Computed values

Q: What does harmonic transition-state theory on RPBE//rev-vdW-DF2 give for CCN* → CN* + C* on Si-terminated tetragonal MoSi₂(112) (remark: the surface itself rearranges)?
A: The common logarithm of the rate constant of the back reaction in s⁻¹ per site, at 300 °C and unit coverages is 3.3.

Task: estimate the harmonic transition-state theory on r2SCAN+rVV10//rev-vdW-DF2 result for the reaction AlHCl* → AlH* + Cl* on Ir(111) (remark: the same calculation in rev-vdW-DF2 missed its lab check on barriers; the barrier may be far too high, as the path may not begin at the reactant's lowest pose).
Answer: common logarithm of the rate constant of the back reaction in s⁻¹ per site, at 300 °C and unit coverages 9.7

Task: estimate the harmonic transition-state theory on RPBE//rev-vdW-DF2 result for Nb(CH₃)₂(ads) → Nb(CH₂)(CH₃)(ads) + H(ads) on Si-terminated NbSi₂(101̄2).
Answer: common logarithm of the rate constant of the back reaction in s⁻¹ per site, at 300 °C and unit coverages 1.4

Task: estimate the harmonic transition-state theory on RPBE//rev-vdW-DF2 result for the reaction Al(acac)I2* → AlI2* + acac* on Al-terminated θ-CuAl2(001) (acac: acetylacetonate) (remark: the surface itself rearranges; DFT didn't follow the whole path).
Answer: common logarithm of the rate constant of the back reaction in s⁻¹ per site, at 300 °C and unit coverages 3.4

Task: estimate the harmonic transition-state theory on r2SCAN+rVV10//rev-vdW-DF2 result for the reaction CH3CH2OH* + F* → CH3CH2O* + HF* on Ru(0001) (remark: the same calculation in rev-vdW-DF2 missed its lab check on barriers).
Answer: common logarithm of the rate constant of the back reaction in s⁻¹ per site, at 300 °C and unit coverages 11.5

Q: What does harmonic transition-state theory on RPBE//rev-vdW-DF2 give for SiHBr* → SiBr* + H* on the Si-terminated tetragonal WSi₂(112) surface (remark: the barrier may be too low, as DFT didn't follow the whole path)?
A: The common logarithm of the rate constant of the back reaction in s⁻¹ per site, at 300 °C and unit coverages is 5.8.

Task: estimate the harmonic transition-state theory on r2SCAN+rVV10//rev-vdW-DF2 result for H* + Ti(C₂H₅)Cl₃* → C₂H₆* + TiCl₃* on Al-terminated Al₃Ti(110) (remark: the same calculation in rev-vdW-DF2 missed its lab check on barriers; may include the slab's own magnetism).
Answer: common logarithm of the rate constant of the back reaction in s⁻¹ per site, at 300 °C and unit coverages 1.5

Task: estimate the harmonic transition-state theory on r2SCAN+rVV10//rev-vdW-DF2 result for the formation of Al(N(CH₃)₂)2Cl* and CoCl* from Al(N(CH₃)₂)2* and CoCl₂* on the Al/Co termination of CoAl(110) (remark: the same calculation in rev-vdW-DF2 missed its lab check on barriers; the energy of spin polarization is rev-vdW-DF2's; the program warned about an electronic state; may be too high, as its change with spin is borrowed; the slab's lower magnetic state isn't used).
Answer: common logarithm of the rate constant of the back reaction in s⁻¹ per site, at 300 °C and unit coverages 5.1